Computed values

When a Ge dangling bond backed by two Si and one Ge near the interface of SiO2 on relaxed Si0.25Ge0.75(001) (0.9 Å into the Si0.25Ge0.75 from interface 1, total charge 0, reaction: Ge• + HF → Ge-F + H) is calculated with HISS (remark: one path at one site in one model; an end point may not be fully relaxed; not checked against measurements), the ΔE of reaction, isolated reactants to isolated products is 1.02 eV.